Computed values

At the r2SCAN+rVV10 level, a neutral Co vacancy in CoPd5As [P4/mmm] (28-atom cell) shows a density of states within about 0.4 eV of the Fermi energy of 0.520 states/eV per atom, a spin polarisation near the Fermi level of -1.39 %, a total spin magnetic moment of the cell of 3.041 Bohr magnetons and a maximum spin magnetic moment on a single atom of 2.482 Bohr magnetons. According to MS1, Sn substituting for Zn in rhombohedral intermetallic LaAu4ZnAl2 [R-3m, #166] (1 in 4) (remark: doubtful: it includes the strain energy of another functional's geometry) has a substitution energy E_sub of 1.02 eV. According to DFT (LDA), a slab cut parallel to the (100) plane of ordered Hg0.5Zn0.5S (about 10 Å thick (on the ordered crystal's own axes)) has an IP of 5.98 eV. At the HSE12s level, a neutral H interstitial in NbCuAl [I4mm] (27-atom cell) shows a density of states within about 0.4 eV of the Fermi energy of 0.287 states/eV per atom. According to DFT-r2SCAN, the (0001) surface of Pt4B [R-3m] (10.5 Å film) has a specific surface energy of 1.35 J/m^2. According to vdW-DF2, Pb substituting for Li in LiUO3 [R3c] (1 in 8) has a total spin magnetic moment of the cell of 9 Bohr magnetons and a maximum spin magnetic moment on a single atom of 1.190 Bohr magnetons. According to MGGAC, Te substituting for Sb (site 2 of 2) in monoclinic ordered Ga0.25Al0.75P0.5Sb0.5 [Cm, #8] (1 in 12) has a calculated largest gap near E_F of 1.368 eV and a calculated ε(lowest unoccupied) − ε(highest occupied) of 0.000 eV. According to DFT (LDA), trigonal tantalum tungsten molybdenum carbide TaWMo2C4(11-20) [P3m1, #156] (4.4 Å film) (remark: doubtful: it includes the strain energy of another functional's geometry) has a specific surface energy of 3.93 J/m^2. At the DFT-PBEsol level, monoclinic intermetallic Au4Cu2Zn3(010) [C2/m, #12] (7.6 Å film) shows a workfunction of 4.71 eV. At the DFT-PBEsol level, a neutral Hf interstitial in trigonal hafnium selenide Hf2Se3 [P-31c, #163] (40-atom cell, Hf-rich) shows a formation energy of 0.47 eV. At the r2SCAN+D3(BJ)-ATM level, monoclinic ZrS2I2 [C2/m, #12] shows an atomic volume of 31.9 Å³/atom. At the DFT-r2SCAN level, Ag substituting for Cu (site 2 of 2) in tetragonal Cu3SbTe4 [I-42m, #121] (1 in 12) shows a substitution energy E_sub of 0.19 eV. According to HISS, tetragonal chromium tantalum carbide CrTaC2(110) [P4/mmm, #123] (8.6 Å film) (remark: doubtful) has a workfunction of 4.42 eV. At the PET-OMAD-S (machine-learned potential) level, tetragonal ordered Mg0.25Cd0.25Zn0.5S [I-42m, #121] shows a G_Hill of 23.66 GPa, a modulus of elasticity (Hill average) of 63.42 GPa, an elastic stiffness c11 of 83.24 GPa, an elastic stiffness c12 of 56.35 GPa, an elastic stiffness c13 of 56.86 GPa and an elastic stiffness c33 of 89.23 GPa. According to DFT-HSE06, NbNi [P4/nmm] has a calculated bandgap of 0.00 eV. According to DFT-PBEsol, Pt substituting for Ag in rhombohedral intermetallic Ba4Ag2Ga [R-3m, #166] (1 in 8) has a substitution energy E_sub of -1.03 eV.